a parallel bilayer of H-MoTe2 midway between AbA BcB and AbA CaC stacking (under 1 GPa of vertical compressive stress, atomic planes lettered upward, capitals mark anions) was studied in rev-vdW-DF2 (remark: not checked against measurements; sensitive to the choice of valence shells), where its relative stacking enthalpy (AbA BcB set to zero) equals 32.36 meV per unit cell and its interlayer distance between facing atomic planes equals 3.442 Å.
Within r²SCAN+rVV10, a parallel WSe2 bilayer at 50% of the in-plane displacement from AbA BcB to AbA CaC (under 4 GPa of vertical compressive stress, atomic planes lettered upward, capitals mark anions) (remark: not checked against measurements) is found to have a relative stacking enthalpy (AbA BcB set to zero) of 37.66 meV per unit cell and an interlayer distance between facing atomic planes of 3.014 Å.